First-principles data

Crystal	System	Method	Remark	Result
α-cristobalite SiO₂(101) with 4.9 Q³ silanols/nm²	Cl atom (bonded to Sn; 1.4 Å above the adsorbate-free surface's top heavy atom; one of 3 alike) of intact adsorbed SnCl4, at a coverage of 0.61/nm²	r²SCAN ΔSCF on r²SCAN+rVV10 geometries	not checked against measurements	Cl 2p3/2 CLS vs. Sn-bonded Cl in gas-phase SnCl₄ -1.06 eV; initial-state contribution to the Cl 2p3/2 core-level shift relative to Cl bonded to Sn in gas-phase SnCl₄ -0.32 eV; final-state contribution to the Cl 2p3/2 core-level shift relative to Cl bonded to Sn in gas-phase SnCl₄ -0.74 eV
hydroxylated monoclinic HfO₂(1̄11) surface (2.3 terminal OH/nm², 2.3 bridging OH/nm²)	Cl atom (bonded to Si, and to Hf of the surface; Cl-Si 2.32 Å, Cl-surface Hf 2.68 Å) of intact adsorbed Si(nPr)Cl3, at a coverage of 0.76/nm²	HSE06 ΔSCF on r²SCAN+rVV10 geometries	not checked against measurements; at best metastable, as a reacted form is lower	core-level Cl 2p3/2 binding-energy shift (relative to Cl bonded to Si in gaseous Si(nPr)Cl3) -2.24 eV
clean Ru(0001)	Cl atom (in ClTi; bonded to Ti) of the adsorbed product of the step TiCl2* → TiCl* + Cl* (earlier: TiCl4 dissociates at its bond to Cl, then the fragment gives Cl to the face), at a coverage of 0.99/nm²	RPBE ΔSCF on r²SCAN+rVV10 geometries	not checked against measurements; the product may have lower forms; a charge-transfer final state, so the main line may lie higher	Cl 2p3/2 core-level shift (CLS) from Cl bound to Ti in gas-phase TiCl₄ after conversion to the vacuum scale by adding the adsorbate-free surface's work function -3.07 eV
amorphous InGaZnO4 with 6.9 OH per nm²	Cl atom (bonded to Ga of the surface) of reacted MoO2Cl2 (split into ClMoO2 (on O) and Cl (on Ga)), coverage 0.86 per nm²	r²SCAN ΔSCF on r²SCAN+rVV10 geometries	not checked against measurements; one small patch, and a learned potential made the glass; the surface is metastable, as it has a lower form; other products may be lower	Cl 2p3/2 CLS vs. Mo-bonded Cl in gas-phase MoO₂Cl₂ -3.04 eV; initial-state contribution to the Cl 2p3/2 core-level shift relative to Cl bonded to Mo in gas-phase MoO₂Cl₂ -2.16 eV; final-state contribution to the Cl 2p3/2 core-level shift relative to Cl bonded to Mo in gas-phase MoO₂Cl₂ -0.88 eV
(110) surface of molybdenum with a 2×1 superstructure of oxygen in threefold hollows at half-monolayer coverage	Cl atom (bonded to 3 Mo of the surface) of the adsorbed product of the step TiCl4 → TiCl3* + Cl*, at a coverage of 0.89/nm²	RPBE ΔSCF on r²SCAN+rVV10 geometries	not checked against measurements; the product may have lower forms	Cl 2p3/2 core-level shift (CLS) from Cl bound to Ti in gas-phase TiCl₄ after conversion to the vacuum scale by adding the adsorbate-free surface's work function -2.13 eV
clean RuAl(110)	Cl atom (bonded to Al and 2 Ru of the surface) of reacted TaCl5 (split into Cl4Ta (on Al and Ru) and Cl (on Al and Ru)), at a coverage of 1.00/nm²	PBEsol ΔSCF on r²SCAN+rVV10 geometries	not checked against measurements; other products may be lower	Cl 2p3/2 XPS chemical shift (work function of the adsorbate-free surface added) from the average of the chemically distinct Cl atoms bonded to Ta in gas-phase TaCl₅ -2.17 eV
clean α-Al₂O₃(0001)	Cl atom (bonded to Al of the surface) of reacted SiHCl3 (split into Cl2HSi (on Al and O) and Cl (on Al)), at a coverage of 0.73/nm²	PBEsol ΔSCF on r²SCAN+rVV10 geometries	not checked against measurements; other products may be lower	Cl 2p3/2 CLS vs. Si-bonded Cl in gas-phase SiHCl₃ -3.01 eV
H-terminated Si(100)-(2×1) (one H per dimer atom)	Cl atom (in Cl3Ge; bonded to Ge; one of 3 alike) of reacted GeCl4 (split into Cl3Ge (on Si) and Cl (on Si)), at a coverage of 0.85/nm²	HSE06 ΔSCF on r²SCAN+rVV10 geometries	not checked against measurements; other products may be lower	Cl 2p3/2 CLS vs. Ge-bonded Cl in gas-phase GeCl₄ -2.87 eV